## the gas-phase dissociative electron attachment e⁻ + EtCOOH → CH3CHC(O)OH + H⁻, parent molecule: propionic acid
PBE0-D3(BJ)//ωB97X-D3(BJ) results
remark: not checked against measurements
thermochemical threshold E_th(0 K): 3.17 eV

## gas-phase dissociative electron attachment e⁻ + tBuCl → CH3CClCH3 + CH3⁻, parent molecule: tert-butyl chloride
B2GP-PLYP-D3(BJ)//ωB97X-D3(BJ) results
remark: not checked against measurements
thermochemical threshold E_th(0 K): 3.63 eV

## the gas-phase dissociative ionization e⁻ + RuO3F → RuO2F⁺ + O + 2 e⁻
CCSD(T)//ωB97X-D3(BJ) results
remark: not checked against measurements; some of this molecule's thresholds have a large triples correction; a ground state's spin is unsure; spin-contaminated
thermochemical threshold E_th(0 K): 14.25 eV

## gas-phase dissociative electron attachment e⁻ + IrCp(C2Me2)(CO) → Ir(C2Me2)(CO)⁻ + Cp, C2Me2: 2-butyne
B2GP-PLYP-D3(BJ)//ωB97X-D3(BJ) results
remark: not checked against measurements
thermochemical threshold E_th(0 K): 2.16 eV

## formation of the NbO⁺/NH2⁻ ion pair in electron collisions with free NbO(NH2) molecules
CCSD(T)//ωB97X-D3(BJ) results
remark: not checked against measurements; some of this molecule's thresholds have a large triples correction
thermochemical threshold E_th(0 K): 10.09 eV

## gas-phase dissociative ionization e⁻ + SnF(dmamp) → SnF + dmamp⁺ (rearranged) + 2 e⁻, dmamp: 1-dimethylamino-2-methyl-2-propoxo
ωB97M-V//ωB97X-D3(BJ) results
remark: not checked against measurements
thermochemical threshold E_th(0 K): 8.98 eV

## gas-phase dissociative electron attachment e⁻ + SiMe(NH2)3 → Si(NH2)3⁻ + CH3
CCSD(T)//ωB97X-D3(BJ) results
remark: not checked against measurements
thermochemical threshold E_th(0 K): 3.22 eV

## gas-phase DEA reaction SiHF2 + e⁻ → SiF2⁻ + H
CCSD(T)//ωB97X-D3(BJ) results
remark: not checked against measurements
thermochemical threshold E_th(0 K): 1.48 eV

## gas-phase dissociative electron attachment e⁻ + Ru(allyl)I(CO)3 → Ru(allyl)I(CO)2⁻ + CO
B2GP-PLYP-D3(BJ)//ωB97X-D3(BJ) results
remark: not checked against measurements
thermochemical threshold E_th(0 K): -0.49 eV

## the gas-phase ion-pair formation e⁻ + Ta(O)H2 → TaH2⁺ + O⁻ + e⁻
B2GP-PLYP-D3(BJ)//ωB97X-D3(BJ) results
remark: not checked against measurements
thermochemical threshold E_th(0 K): 14.64 eV

## gas-phase dissociative electron attachment e⁻ + AlH2(hmds) → AlH(hmds) + H⁻, hmds: bis(trimethylsilyl)amido
ωB97M-V//ωB97X-D3(BJ) results
remark: not checked against measurements
thermochemical threshold E_th(0 K): 2.91 eV

## the gas-phase dissociative ionization e⁻ + Zr(OMe)4(NH3) → Zr(OMe)3(NH3) + OCH3⁺ (rearranged) + 2 e⁻
B2GP-PLYP-D3(BJ)//ωB97X-D3(BJ) results
remark: not checked against measurements
thermochemical threshold E_th(0 K): 12.09 eV

## gas-phase dissociative ionization e⁻ + ScCl2(OMe) → ScCl2⁺ + OCH3 + 2 e⁻
r2SCAN-D4//ωB97X-D3(BJ) results
remark: not checked against measurements
thermochemical threshold E_th(0 K): 11.92 eV

## dissociative ionization of gaseous MoHF2 into MoF2 + H⁺ + 2 e⁻ by electron impact
PBE0-D3(BJ)//ωB97X-D3(BJ) results
remark: not checked against measurements
thermochemical threshold E_th(0 K): 16.23 eV

## capture of a free electron by vapor-phase CHF2CF2 with dissociation to CHF2⁻ + CF2, parent molecule: 1,1,2,2-tetrafluoroethyl radical
B2GP-PLYP-D3(BJ)//ωB97X-D3(BJ) results
remark: not checked against measurements
thermochemical threshold E_th(0 K): 1.74 eV

## dissociative electron ionisation of an isolated CoCl(OH) molecule into Co(OH)⁺, atomic chlorine and 2 outgoing electrons
CCSD(T)//ωB97X-D3(BJ) results
remark: not checked against measurements
thermochemical threshold E_th(0 K): 12.53 eV